DFT results

Ba₂SrCaSb₂O (Immm, orthorhombic) | r2SCAN+rVV10 | absolute value of eQV_zz/h at the strontium nucleus 66.4 MHz | highest Sr NQR frequency 11.1 MHz | EFG V_zz (Ca) -3.75 ×10²¹ V/m² | asymmetry parameter of the electric field gradient at Ca 0.07 | absolute value of eQV_zz/h at the calcium nucleus 3.70 MHz | highest Ca NQR frequency 0.793 MHz
LiLaSnTe₃ (P2₁/m, monoclinic) | r2SCAN+rVV10 | absolute value of eQV_zz/h at the lanthanum nucleus 27.7 MHz | highest La NQR frequency 5.73 MHz | EFG V_zz (Sn) -5.41 ×10²¹ V/m² | asymmetry parameter of the electric field gradient at Sn 0.46
CaNi4As2 (R-3m) | DFT (r2SCAN) | absolute value of eQV_zz/h at the arsenic nucleus 45.9 MHz | highest As NQR frequency 23.0 MHz
Mg₃Pd₃AgZn₂ (P6̄2m, hexagonal) | DFT (r2SCAN) | absolute value of eQV_zz/h at the palladium nucleus 97.7 MHz | highest Pd NQR frequency 28.5 MHz | EFG V_zz (Ag) 2.59 ×10²¹ V/m² | asymmetry parameter of the electric field gradient at Ag 0.00 | EFG V_zz (Zn) 1.91 ×10²¹ V/m² | asymmetry parameter of the electric field gradient at Zn 0.00
Cu₃NiS₄ (I4̄2m, tetragonal) | DFT (r2SCAN) | absolute value of eQV_zz/h at the sulfur nucleus 3.73 MHz | highest S NQR frequency 1.87 MHz
Co(OH)F (R3m) | r2SCAN+U+rVV10 | absolute value of eQV_zz/h at the oxygen nucleus 5.98 MHz | highest O NQR frequency 1.79 MHz | EFG V_zz (H) 3.61 ×10²¹ V/m² | asymmetry parameter of the electric field gradient at H 0.00 | absolute value of eQV_zz/h at the hydrogen nucleus 0.250 MHz | highest H NQR frequency 0.187 MHz
Bi2NiTiO6 (P21/c) | r2SCAN+U | absolute value of eQV_zz/h at the nickel nucleus 3.59 MHz | highest Ni NQR frequency 1.83 MHz | EFG V_zz (Ti) 0.51 ×10²¹ V/m² | asymmetry parameter of the electric field gradient at Ti 0.66 | absolute value of eQV_zz/h at the titanium nucleus 3.03 MHz | highest Ti NQR frequency 0.620 MHz
La₃Cu₄P₄O₂ (I4/mmm, tetragonal) | DFT (r2SCAN) | absolute value of eQV_zz/h at the oxygen nucleus 0.580 MHz | highest O NQR frequency 0.174 MHz
La2Cu4GaGe3 (P-4m2) | DFT (r2SCAN) | absolute value of eQV_zz/h at the gallium nucleus 36.4 MHz | highest Ga NQR frequency 18.2 MHz
Ta₂NbAu (P4/mmm, tetragonal) | DFT (r2SCAN) | absolute value of eQV_zz/h at the niobium nucleus 65.8 MHz | highest Nb NQR frequency 11.0 MHz
Cu₂AsF₆ (C2/c, monoclinic) | r2SCAN+U+rVV10 | absolute value of eQV_zz/h at the arsenic nucleus 192 MHz | highest As NQR frequency 96.5 MHz
Ba₂USbSe₆ (P2₁/c, monoclinic) | r2SCAN+rVV10 | absolute value of eQV_zz/h at the antimony nucleus 23.6 MHz | highest Sb NQR frequency 6.43 MHz
LaAg₁₀Al₂ (Fmmm, orthorhombic) | DFT (r2SCAN) | absolute value of eQV_zz/h at the aluminum nucleus 2.28 MHz | highest Al NQR frequency 0.607 MHz
GeNbS₃ (Pnma, orthorhombic) | r2SCAN+rVV10 | absolute value of eQV_zz/h at the niobium nucleus 38.2 MHz | highest Nb NQR frequency 5.95 MHz
K₃NaCu₂P₂ (Pm, monoclinic) | DFT (r2SCAN) | absolute value of eQV_zz/h at the copper nucleus 53.0 MHz | highest Cu NQR frequency 26.6 MHz
C16H14Cl2N2O2 (P-1) | r2SCAN+rVV10 | absolute value of eQV_zz/h at the nitrogen nucleus 3.91 MHz | highest N NQR frequency 3.58 MHz | EFG V_zz (Cl) 35.0 ×10²¹ V/m² | asymmetry parameter of the electric field gradient at Cl 0.07 | absolute value of eQV_zz/h at the chlorine nucleus 69.1 MHz | highest Cl NQR frequency 34.6 MHz